According to r²SCAN+U, CaLaFeMoO₆ [Pc, #7] has a shear modulus of 76 GPa and a Young's modulus of 201 GPa.